{"formula": "the reaction Co(CO)3(NO)* → Co(CO)2(NO)* + CO* on Co/Si-terminated CoSi(100) precovered with 12.8 H per nm²", "case": "1.17 nm² cell", "xc": "harmonic transition-state theory on RPBE//rev-vdW-DF2", "remark": "the layer rearranges into a higher form than its reference, and a lower one may exist; an adsorbed state may be short-lived; it may split as it lands; the barrier may be far too high, as the top wasn't joined to the reactant; no saddle, as the path falls straight to the products; may be too fast, as any rise to the separated fragments isn't counted; the reactant is unbound in this method, so this means little", "log10 of the forward rate constant in s⁻¹ (200 °C)": 10.1, "log10 of the forward rate constant in s⁻¹ (300 °C)": 10.5, "log10 of the forward rate constant in s⁻¹ (400 °C)": 10.8}
{"formula": "fluorinated monoclinic HfO2(-111) with 18.3 × 10¹⁴ F atoms/cm²", "case": "one impact of a neutral 75 eV Ar atom, incident along the normal, aimed at a point 0.1 Å from the highest atom, which is F, on a line that passes 0.08 Å from F 1.8 Å above the top and 0.69 Å from Hf at the top, slab at 0 K", "xc": "PBEsol molecular dynamics", "remark": "not checked against measurements; one trajectory, not a mean", "greatest depth of the Ar (below the host's highest atom, negative above it) [Å]": -2.15, "greatest recoil energy of any of the slab's atoms [eV]": 43.90}
{"formula": "polar orthorhombic ZrO2 (space group 29) with cation-site Pr at 6.25% and compensating O vacancies on 1.56% of the O sublattice", "case": "stress-free, one quasi-random Zr30Pr2O63 cell, uniform polarization reversal with oxygen crossing the cation planes, through Pbcm", "xc": "PBEsol", "remark": "not checked against measurements", "switching barrier [meV per formula unit]": 126.8, "energy of the reversed state relative to the start, with the dopants left in place [meV per formula unit]": 4.1, "spontaneous polarization (half the charge switched along c) [μC/cm²]": 65.8}
{"formula": "Ti diffusion along the Σ5 (001) twist GB in fcc Rh", "xc": "RPBE", "remark": "the same calculation in r2SCAN missed its lab check", "migration barrier of the pair of substitutional Ti and a vacancy on Rh sites (along [310]) [eV]": 0.64, "migration barrier of the pair of substitutional Ti and a vacancy on Rh sites (along [-130]) [eV]": 0.65}
{"formula": "NbSi2", "sg": "No. 180", "case": "Au diffusion via vacancies, on Si's site, paired with a vacancy of Si", "xc": "RPBE on r2SCAN geometries", "remark": "not checked against measurements", "solute-vacancy binding energy (positive if they attract) [eV]": 0.21}
{"formula": "the gas-phase dissociative ionization e⁻ + MgPhCl → MgCl⁺ + Ph + 2 e⁻", "xc": "B2GP-PLYP-D3(BJ)//ωB97X-D3(BJ)", "remark": "not checked against measurements", "thermochemical threshold energy at 0 K [eV]": 10.87}
{"formula": "alpha-Al2O3", "sg": "R-3c", "case": "Cl on O's site next to Cl on O's site, charge +1, spin 1/2, about C1 symmetry, nucleus: Cl with 3 Al at 2.13 to 2.31 Å, part of the defect, 2.79 Å from the atom with the most spin", "xc": "HSE06", "remark": "this charge is never the stable one", "quadrupole coupling eQVzz/h of ³⁵Cl [MHz]": -14.0, "field-gradient asymmetry η": 0.83, "net spin on the atom (in its Voronoi cell) [electrons]": 0.000}
{"formula": "SiH2Cl2 on Si-terminated tetragonal WSi2(112) with 14.5 preadsorbed F atoms per nm²", "case": "1.24 nm² cell", "xc": "optB88-vdW//rev-vdW-DF2", "remark": "the same calculation in rev-vdW-DF2 missed its lab check on clean surfaces; the surface itself rearranges; the layer rearranges into a lower form than its reference; the layer has a lower arrangement that the search missed; may include a further rebuilding of the surface", "adsorption energy (negative if bound) [eV]": -0.47, "change in adsorption energy from the clean surface (positive if weaker) [eV]": -0.02}
{"formula": "RhCl on Al/Rh-terminated RhAl(110) with 4.9 preadsorbed I atoms/nm²", "case": "1.01 nm² cell", "xc": "RPBE//rev-vdW-DF2", "remark": "the same calculation in rev-vdW-DF2 missed its lab check on clean surfaces", "formation energy (against Rh(s), HCl(g) and H2(g)) [eV]": 0.09, "change in adsorption energy from the clean surface (positive if weaker) [eV]": 0.06}
{"formula": "Si dangling bond (backed by three C) with added SH near the interface of nitrided SiO2 on the polar faces of 4H-SiC", "case": "0.7 Å into the 4H-SiC from interface 1, the Si face, (0001), of 4H-SiC against nitrided SiO2", "xc": "HSE06", "remark": "one site in one model; the site was built around H, so may be tight; a lower structure may be missing; its depth differs with its charge; not checked against measurements", "binding energy (positive if bound) relative to a free SH radical (charge 0 before and after) [eV]": 3.14, "binding energy (positive if bound) relative to a free SH radical (Fermi level at the VBM of 4H-SiC) [eV]": 1.60, "binding energy (positive if bound) relative to a free SH radical (Fermi level at mid-gap of 4H-SiC) [eV]": 3.14, "binding energy (positive if bound) relative to a free SH radical (Fermi level at the CBM of 4H-SiC) [eV]": 2.84}
{"formula": "bare Mo(110)", "case": "C atom (bonded to N and 3 C; one of 2 alike) of intact adsorbed SiH2(NHtBu)2, coverage 0.65 per nm²", "xc": "RPBE ΔSCF on r2SCAN+rVV10 geometries", "remark": "not checked against measurements; at best metastable, as a reacted form is lower", "core-level C 1s binding-energy shift (relative to C bonded to N and 3 C in gaseous SiH2(NHtBu)2, after adding the adsorbate-free surface's work function) [eV]": -0.42}
{"formula": "clean InN(11-20)", "case": "reaction GeH4(g) → GeH3* + H* (dissociative adsorption; GeH3 goes to the N atom and H to the In atom) at two bonded surface atoms (bare In and bare N), 1.40 nm² cell", "xc": "transition-state theory on r2SCAN+rVV10", "remark": "this method missed its lab check on barriers", "log10 of the rate of crossing the barrier in s⁻¹ (from the gas at 1 Torr, per free site, 400 °C)": 1.7, "log10 of the rate of crossing the barrier in s⁻¹ (from the gas at 1 Torr, per free site, 550 °C)": 1.9, "log10 of the rate of crossing the barrier in s⁻¹ (from the gas at 1 Torr, per free site, 700 °C)": 2.1, "log10 of the rate constant of crossing the barrier in s⁻¹ (from the adsorbed state, 400 °C)": 7.9, "log10 of the rate constant of crossing the barrier in s⁻¹ (from the adsorbed state, 550 °C)": 8.6, "log10 of the rate constant of crossing the barrier in s⁻¹ (from the adsorbed state, 700 °C)": 9.1}
{"formula": "reaction Al(MeCp)* → Al* + (MeCp)* on Al-terminated D023-ZrAl3(110)", "xc": "rev-vdW-DF2", "remark": "this method puts whole depositions too far uphill", "reaction energy (each species adsorbed separately) [eV]": -0.02}
{"formula": "bixbyite In2O3", "sg": "No. 206", "case": "Mg atom occupying an In lattice site complexed with an In-site vacancy, on the In site with 6 O neighbours at a mean 2.18 Å and the In site with 6 O neighbours at a mean 2.19 Å, net spin 0 μB at charge -2 and 1 μB at charge -3, in a metastable form at charge -2", "xc": "HISS", "remark": "one charge is never the lowest (negative U); a lower electronic state was found; the pair isn't bound at some charges; one vibration describes it poorly; from an extrapolated curve; such barriers missed their lab check, and real ones can be far lower", "Marcus capture barrier (electron capture at charge -2) [eV]": 0.66}
{"formula": "Ir(acac)(CO)2* → Ir(CO)2* + acac* on Ir(111) with 11.2 Al per nm² preadsorbed", "case": "1.61 nm² cell, acac: acetylacetonate", "xc": "RPBE//rev-vdW-DF2", "remark": "the surface itself rearranges; the layer rearranges into a higher form than its reference, and a lower one may exist; the search may have missed a lower arrangement of the layer; no saddle was found on the path", "energy of the proposed path's top relative to the gas-phase reactant [eV]": -1.74}
{"formula": "CH3CH(CH3)NH2 adsorbate on Al/Cu-terminated θ-phase CuAl2(101)", "xc": "detailed balance with unit sticking on r2SCAN+rVV10//rev-vdW-DF2", "remark": "the same calculation in rev-vdW-DF2 missed its lab check on binding energies", "log10 of the desorption rate constant in s⁻¹ (200 °C)": 3.3, "log10 of the desorption rate constant in s⁻¹ (300 °C)": 5.7, "log10 of the desorption rate constant in s⁻¹ (400 °C)": 7.3}
{"formula": "OH-terminated α-cristobalite SiO2(101) with 4.9 single Si-OH groups per nm²", "case": "band of the O-H stretch of OH bonded to Hf and Zr (one mode per cell) at the reacting site after the step Zr-O-H* + HfCl4 → Zr-O-HfCl3* + HCl (earlier: ZrCl4 binds at O-H and loses Cl as HCl, then H2O replaces the grafted group's Cl with OH, releasing HCl (three times)), 1.6 nm² cell", "xc": "r2SCAN+rVV10", "remark": "not checked against measurements; the product may have lower forms", "infrared intensity (per cell, field normal to the surface) [km/mol]": 1.9}
{"formula": "interfacial Zr at coincident Ru(0001)/TaN(0001) (WC type, Ta-terminated)", "case": "one solute atom per 1.01 nm², matched at 16:13 surface cells, rotated by 13.9°, TaN strained by 2.2% and 2.2%", "xc": "PBEsol", "remark": "the same calculation in r2SCAN missed its lab check; an idealized interface, with no sites tried inside the TaN; the conductor would break within itself first", "Rice-Wang change in the work of separation per solute atom (negative if embrittling) (solute on the Ru fracture surface) [eV]": -1.30}
{"formula": "amorphous indium gallium zinc oxide with an atomic ratio of In:Ga:Zn = 5:1:3", "case": "In atom (bonded to 5 O; 3.66 Å from the defect) at an O vacancy holding one H (charge +1; as H on metal; the missing O was bonded to 2 In and 2 Zn; nearest metals In at 1.9 Å, Zn at 2.0 Å, Zn at 2.4 Å, In at 2.6 Å and Ga at 3.5 Å)", "xc": "HSE06 on r2SCAN geometries", "remark": "such values missed their lab check, which had only other elements; a learned potential made the glass", "quadrupole coupling C_Q of ¹¹⁵In [MHz]": -287}
{"formula": "Ta", "sg": "No. 136", "case": "B–vacancy complex, the lowest of the inequivalent Ta sites, B next to 10 Ta, including the vacancy's formation, B taken from α-rhombohedral B", "xc": "r2SCAN+rVV10 on rescaled r2SCAN geometries", "remark": "not checked against measurements", "solution energy (without zero-point energy) [eV]": 0.97}
{"formula": "amorphous indium gallium zinc oxide with an atomic ratio of In:Ga:Zn = 1:2:1", "case": "O atom (bonded to 2 Ga and 1 Zn; 3.52 Å from the defect) at interstitial H (charge +1; as a hydroxyl; nearest metals Ga at 2.3 Å, Ga at 2.4 Å, In at 2.8 Å, Ga at 2.9 Å and In at 3.0 Å)", "xc": "r2SCAN", "remark": "such values missed their lab check; a learned potential made the glass; includes a lasting rearrangement of the glass", "quadrupole coupling C_Q of ¹⁷O [MHz]": 5.70, "field-gradient asymmetry η": 0.48}
{"formula": "HfO4Zr", "sg": "No. 7", "case": "oxygen divacancy, on the O site with 2 Hf + 1 Zr neighbours at a mean 2.11 Å and the O site with 2 Hf + 2 Zr neighbours at a mean 2.19 Å, net spin 1 μB at charge +3 and 0 μB at charge +2, in a metastable form at charge +3", "xc": "HISS", "remark": "one charge is never the lowest (negative U); the pair isn't bound at some charges", "mass-weighted displacement ΔQ between the charge states (+3/+2) [amu^½ Å]": 2.70, "largest displacement of an atom between the charge states (+3/+2) [Å]": 0.11}
{"formula": "amorphous gallium zinc oxide with an atomic Ga:Zn ratio of 1:5", "case": "Zn atom (bonded to 4 O; 2.98 Å from the defect) at an O vacancy (charge +2; the missing O was bonded to 2 Ga and 1 Zn; nearest metals Ga at 2.1 Å, Zn at 2.6 Å, Zn at 3.0 Å, Ga at 3.3 Å and Zn at 3.4 Å)", "xc": "r2SCAN", "remark": "not checked against measurements; a learned potential made the glass; without the cell's charged background, about 0.2 eV higher per unit of positive charge; with the core hole its sign may differ", "initial-state Zn 1s binding-energy shift (relative to its element's mean in the defect-free film) [eV]": 0.23, "initial-state Zn 1s binding-energy shift (relative to the same atom without the defect) [eV]": 0.34}
{"formula": "La on the Si sublattice in amorphous HfO2/amorphous SiO2 between TiN(001) electrodes with 1.7 excess O per square nanometre", "case": "9.6 Å from the electrode's outer plane at interface 2 (with the amorphous SiO2) and 1.2 Å from the boundary between the oxides, in the amorphous SiO2, at a site bonded to 4 O, 8.6×10¹³ per cm²", "xc": "LAK", "remark": "one site in one model; the defect moves or rebonds away from this site", "charge state at the electrode's Fermi level [e]": -1, "number of Bader electrons that the electrode gains from the defect": -0.44, "Bader charge of the La atom [e]": 2.23}
{"formula": "amorphous In-Ga oxide (In:Ga = 1:5)", "case": "Ga atom (bonded to 4 O; 3.56 Å from the defect) at an O vacancy (charge +2; the missing O was bonded to 1 In and 2 Ga; nearest metals Ga at 1.7 Å, Ga at 2.3 Å, In at 2.5 Å, Ga at 3.0 Å and Ga at 3.2 Å)", "xc": "r2SCAN", "remark": "such values missed their lab check; a learned potential made the glass; the sign means little, as η is near 1", "quadrupole coupling C_Q of ⁷¹Ga [MHz]": 7.1, "field-gradient asymmetry η": 0.91}
{"formula": "single Ni adatom at a square-microfacet (A-type) step on the Pt(111) surface", "xc": "transition-state theory on r2SCAN+rVV10 with PBEsol's prefactor", "remark": "this method missed its lab check on barriers; the slab's magnetism may be an artefact; the prefactor is assumed, and may be tenfold off", "rate per path of descending the step by exchange (25 °C) [s⁻¹]": 33000, "rate per path of descending the step by exchange (100 °C) [s⁻¹]": 1.3e+06, "rate per path of descending the step by exchange (250 °C) [s⁻¹]": 8.7e+07, "rate per path of descending the step by exchange (400 °C) [s⁻¹]": 8.9e+08}
{"formula": "m-O2Zr", "case": "Ga atom occupying a Zr lattice site complexed with a Ta atom occupying a Zr lattice site, charge -1, spin 1/2, about C1 symmetry, nucleus: Ta with 7 O at 2.02 to 2.22 Å, part of the defect and with the most spin", "xc": "HSE06", "remark": "transition-metal guests' couplings missed their lab check; much of the isotropic part may be the PAW potential's error; the PAW potential made test molecules' isotropic parts too large; the orbital term is left out, and may be large; the isotropic part lacks core polarization; in a test radical the isotropic part was over 25% off the all-electron value", "principal ¹⁸¹Ta hyperfine value (smallest in size) [MHz]": -263, "principal ¹⁸¹Ta hyperfine value (middle in size) [MHz]": -461, "principal ¹⁸¹Ta hyperfine value (largest in size) [MHz]": -501}
{"formula": "clean (10-10)-oriented AlN surface", "case": "C atom (in C12H10Co2O6; bonded to O and Co, and to N of the surface; one of 2 alike) of reacted dicobalt hexacarbonyl tert-butylacetylene (rearranged), coverage 0.59 per nm²", "xc": "PBEsol ΔSCF on r2SCAN+rVV10 geometries", "remark": "its lab check passed, but had no case like this; other products may be lower; less sure, as electrons probably drifted into a level that the hole pulls down", "core-level C 1s binding energy (from the vacuum level of the adsorbate-free surface, calibrated to one measured line) [eV]": 292.05}
{"formula": "O vacancy with added Cl near the HfO2/Si(001) interface", "case": "0.3 Å into the amorphous HfO2 from interface 1, the upper (001) face of Si against HfO2", "xc": "HISS", "remark": "one site in one model; the defect moves or rebonds away from this site; a nearby site is lower; includes a wider rearrangement of the stack; not checked against measurements", "binding energy (positive if bound) relative to a free Cl atom (Fermi level at the VBM of Si) [eV]": 4.60, "binding energy (positive if bound) relative to a free Cl atom (Fermi level at mid-gap of Si) [eV]": 3.89, "binding energy (positive if bound) relative to a free Cl atom (Fermi level at the CBM of Si) [eV]": 3.19}
{"formula": "aqueous oxidation of the Si-P bond of Si(OH)3-PH2 (a cluster model of phosphorus-doped silicon) by peracetic acid", "case": "3 further explicit waters, etchant at 1 mol/L, an alternative to the lowest path found, multistep oxidation", "xc": "ωB97M-V/C-PCM//B3LYP-D4", "remark": "this method missed its lab check", "Gibbs energy barrier at 25 °C (largest rise from the reactants or any minimum reached first) [kJ/mol]": 90.9}
{"formula": "isolated Hf adatom on single-layer MoTe2", "xc": "rev-vdW-DF2", "remark": "the same calculation in r2SCAN+rVV10 missed its lab check on metal adatoms; the adatom is metastable, as it's lower once it enters or rearranges the surface", "adsorption energy from the free atom (negative if bound) [eV]": -1.985}
{"formula": "β-Ga2O3", "sg": "C2/m", "case": "Ca on Ga's site next to Li on Ga's site, charge 0, spin 1/2, on the Ga site with 4 O at a mean 1.84 Å and the Ga site with 6 O at a mean 2.00 Å, about C1 symmetry, nucleus: Ga with 5 O at 1.87 to 2.04 Å, 3.95 Å from the atom with the most spin", "xc": "HSE06", "remark": "the isotropic part lacks core polarization", "isotropic ⁶⁹Ga hyperfine coupling a [MHz]": -6.06, "axial ⁶⁹Ga hyperfine coupling b (A∥ = a + 2b) [MHz]": 0.48}